Compound, Symmetry, Theory, Heat of formation [eV per atom], experiment
monoclinic Ge2Pt, #14, r2SCAN meta-GGA, -0.3, -
orthorhombic AuSr2Zn2, #38, r2SCAN meta-GGA, -0.4, -
orthorhombic MgTaZr2, #65, r2SCAN meta-GGA, 0.1, -
CuF2·2H2O, C2/m, r²SCAN+U+rVV10, -1.4, "formation enthalpy -274.5 kcal/mol for CuF2(H2O)2, or -1.323 eV/atom (298 K)"
orthorhombic LiO3Pa, #62, r2SCAN meta-GGA, -3.4, -
triclinic Co2LaO12Sr3Ta2, #1, r²SCAN+U, -3.0, -
orthorhombic Cl3ITi2, #31, r²SCAN+U+rVV10, -1.6, -
orthorhombic AlPd4Si, #62, r2SCAN meta-GGA, -0.7, -
hexagonal CoY8, #189, r2SCAN meta-GGA, 0.0, -
La6Pd5Ag, Immm, r2SCAN meta-GGA, -0.7, -
triclinic B2BaFeO6, #2, r²SCAN+U, -2.4, -
monoclinic Co2Cr6CuSe12, #12, r2SCAN meta-GGA, -0.7, -
monoclinic MnTe3Y, #11, r²SCAN+rVV10, -1.0, -
Ta2VMn3, P63/mmc, r2SCAN meta-GGA, -0.1, -
orthorhombic AuCaSr, #62, r2SCAN meta-GGA, -0.6, -
triclinic Br8Co2CsRb, #2, r²SCAN+U+rVV10, -0.9, -
monoclinic CrMgO5Si, #15, r²SCAN+U, -2.7, -
monoclinic AlKO8S2, #12, r2SCAN meta-GGA, -2.1, -
Zr2SbSe6, C2/m, r²SCAN+rVV10, -1.1, -
La4InAl3, R-3m, r2SCAN meta-GGA, -0.4, -
tetragonal AuFe5Pt4, #123, r2SCAN meta-GGA, -0.3, -
orthorhombic Ba2Pd5Sn4, #69, r2SCAN meta-GGA, -0.7, -
monoclinic Ge12Mn19, #5, r2SCAN meta-GGA, -0.1, -
hexagonal Al2NiPtTi2, #187, r2SCAN meta-GGA, -0.7, -